Calculated properties

| Compound | Symmetry | System | Theory | Remark | Result |
|---|---|---|---|---|---|
| rutile GeO2 | P42/mnm | Cd on Ge's site | DFT-r2SCAN | - | d_NN(Cd–O) at q = 0 2.04 Å; off-center displacement of Cd (charge state 0) 0.00 Å; d_NN(Cd–O) at q = -1 2.06 Å; off-center displacement of Cd (charge state -1) 0.00 Å; d_NN(Cd–O) at q = -2 2.09 Å; off-center displacement of Cd (charge state -2) 0.01 Å |
| hafnium silicate | I41/amd, tetragonal | point defect Cd_Si | DD-RSH-CAM | this charge state isn't settled | d_NN(Cd–O) at q = +4 2.18 Å; off-center displacement of Cd (charge state +4) 1.45 Å; d_NN(Cd–O) at q = +3 2.00 Å; off-center displacement of Cd (charge state +3) 1.76 Å; d_NN(Cd–O) at q = +1 1.96 Å; off-center displacement of Cd (charge state +1) 1.38 Å |